Calculations on a Ge dangling bond (backed by three O) near the interface of GeO2 on Ge(111) (5.9 Å into the amorphous GeO2 from interface 2) with hybrid DFT (HSE06) (remark: one site in one model; shallow levels aren't counted; its depth differs with its charge) yield a stable charge with the Fermi level at the VBM of Ge of 1 e and a stable charge with the Fermi level at the CBM of Ge of -1 e.